Calculated properties

An O atom (bonded to 1 In, 1 Ga and 1 Zn; 2.69 Å from the defect) at interstitial H (charge -1; as H on metal; nearest metals Ga at 1.6 Å, Zn at 1.8 Å, Zn at 2.5 Å, Ga at 2.6 Å and Zn at 2.7 Å) in amorphous InGaZnO4 (cooled at 3 K/ps) was studied in r2SCAN meta-GGA (remark: not checked against measurements; a learned potential made the glass; usually not the lowest form at this charge; without the cell's charged background, about 0.2 eV higher per unit of positive charge; with the core hole its sign may differ), where its initial-state O 1s binding-energy shift (relative to its element's mean in the defect-free film) equals -0.67 eV and its initial-state O 1s binding-energy shift (relative to the same atom without the defect) equals -0.09 eV.